Q: What does PBEsol on HSE06 geometries give for the Al_Zr–Cl_O pair in m-ZrO2 (charge +1, spin 1/2, on the O site with 3 Zr at a mean 2.09 Å, about C1 symmetry, nucleus: Zr with 7 O at 2.01 to 2.41 Å, 2.17 Å from the atom with the most spin) (remark: this charge is never the stable one)?
A: The ⁹¹Zr quadrupole coupling constant CQ is -32.2 MHz and the local spin population from Voronoi analysis is -0.010 electrons.

Task: estimate the PBEsol on HSE06 geometries result for the W_Hf–O_i pair in ordered Hf0.5Zr0.5O2 (space group Pc) (polar orthorhombic phase, Hf and Zr in alternate (001) planes, charge -1, spin 1/2, about C1 symmetry, nucleus: Zr with 7 O at 2.05 to 2.28 Å, 3.48 Å from the atom with the most spin) (remark: not checked against measurements).
Answer: ⁹¹Zr quadrupole coupling constant CQ -34.3 MHz

Q: What does PBEsol on HSE06 geometries give for the Zn_Ga–Zr_Ga pair in beta-Ga2O3 (charge +1, spin 1/2, on the Ga site with 4 O at a mean 1.84 Å and the Ga site with 6 O at a mean 2.00 Å, about C1 symmetry, nucleus: Zr with 6 O at 1.97 to 2.21 Å, part of the defect, 4.67 Å from the atom with the most spin)?
A: The ⁹¹Zr quadrupole coupling constant CQ is -42.6 MHz and the local spin population from Voronoi analysis is 0.000 electrons.

Q: What does DD-PBE0 on HSE06 geometries give for the H_i defect in zircon (ZrSiO4) (charge 0, spin 1/2, about C1 symmetry, nucleus: Zr with 8 O at 2.16 to 2.34 Å and 1 H at 2.53 Å, with the most spin) (remark: not checked against measurements; this charge is never the stable one)?
A: The ⁹¹Zr quadrupole coupling constant CQ is -52.1 MHz.

Q: What does PBEsol on HSE06 geometries give for the S_N–Zr_Al pair in AlN (charge 0, spin 1, about C3v symmetry, nucleus: Zr with 4 N at 2.12 to 2.46 Å and 1 S at 2.43 Å, part of the defect and with the most spin) (remark: not checked against measurements)?
A: The ⁹¹Zr quadrupole coupling constant CQ is -8.35 MHz.

Task: estimate the DD-PBE0 on HSE06 geometries result for the C_O–Zr_Al pair in corundum (Al2O3) (charge 0, spin 1/2, about C1 symmetry, nucleus: Zr with 5 O at 2.00 to 2.18 Å and 1 C at 2.04 Å, part of the defect, 2.04 Å from the atom with the most spin).
Answer: ⁹¹Zr quadrupole coupling constant CQ 19.9 MHz and local spin population from Voronoi analysis 0.081 electrons

Task: estimate the HSE06 hybrid DFT result for In on Hf's site next to Zr on Hf's site in monoclinic HfO2 (space group P21/c) (charge +1, spin 1, about C1 symmetry, nucleus: Zr with 7 O at 2.04 to 2.22 Å, part of the defect, 2.15 Å from the atom with the most spin) (remark: the sign means little, as η is near 1).
Answer: ⁹¹Zr quadrupole coupling constant CQ -8.42 MHz and asymmetry parameter η 0.97

Q: What does DD-PBE0 on HSE06 geometries give for the C_O–Zr_Si pair in alpha-quartz SiO2 (charge +1, spin 1/2, about C1 symmetry, nucleus: Zr with 5 O at 1.89 to 2.58 Å and 1 C at 2.13 Å, part of the defect, 2.13 Å from the atom with the most spin) (remark: a lower, rearranged state exists)?
A: The ⁹¹Zr quadrupole coupling constant CQ is 24.4 MHz and the local spin population from Voronoi analysis is 0.061 electrons.

Q: What does DD-PBE0 on HSE06 geometries give for Zr on Y's site next to interstitial O in cubic Y2O3 (space group Ia-3) (charge 0, spin 1/2, on the Y site with 6 O at a mean 2.28 Å, about C1 symmetry, nucleus: Zr with 7 O at 2.12 to 2.25 Å, part of the defect, 2.12 Å from the atom with the most spin) (remark: this charge is never the stable one; the sign means little, as η is near 1)?
A: The ⁹¹Zr quadrupole coupling constant CQ is -17.3 MHz.